compound & space group & system & theory & result & lab value \\
\hline
NbC & I4/mmm & under -0.8% of biaxial strain in the (001) plane & DFT-PBEsol & lattice constant a 3.116 Å; lattice constant c 4.465 Å & - \\
Li2TaNbO6 & R3 & neutral O vacancy (site 1 of 2), 40-atom cell & DFT-PBE & mean outward shift of the defect site's first shell of neighbours 0.061 Å; largest shift of a host atom 0.149 Å & - \\
Mo2N & R-3m & (10-11) surface, 4.9 Å film & MACE-MPA-0 (machine-learned potential) & surface energy 1.62 J/m2 & - \\
anhydrite II (CaSO4) & - & - & r2SCAN+D3(BJ)-ATM & formation energy -2.45 eV/atom & formation enthalpy = -1425.2 kJ/mol (single crystal, 298 K) \\
RhCo & R-3m & (11-20) surface, 5.2 Å film & DFT-PBEsol & density of states within about 0.2 eV of the Fermi level 1.425 states/eV per atom; spin polarisation near the Fermi level -26.67 %; largest spin moment on one atom 1.987 μB & - \\
GaAl2N3 & Cmc21 & In substituting for Ga, 1 in 4 & PBE0@PBE & theoretical gap between filled and empty levels 4.486 eV & - \\
In2AlP3(100) surface & Imm2 & 8.1 Å film & HSE06@PBE & theoretical smallest direct gap 2.316 eV & - \\
Li6PtPb2 & P-62m & substitutional Ge impurity at the Pb site (GePb), 1 in 6 & MACE-MPA-0 (machine-learned potential) & substitution energy -0.23 eV & - \\
Mo3NiB3 & Cmcm & - & MACE-MPA-0 (machine-learned potential) & volume 10.3 Å³/atom & - \\
CsRbPtI6 & F-43m & - & PET-MAD-S 1.6 (machine-learned potential) & bulk modulus 10 GPa & - \\
AlN & F-43m & (110) surface, 6.2 Å film & SCAN & electron affinity 3.13 eV & AlN (phase not stated): electron affinity = 1.9 eV (clean surface, approximate) \\
Ga2Al2GeO8(001) surface & C2/m & 22.9 Å film & DFT-PBE & electron affinity 5.20 eV & - \\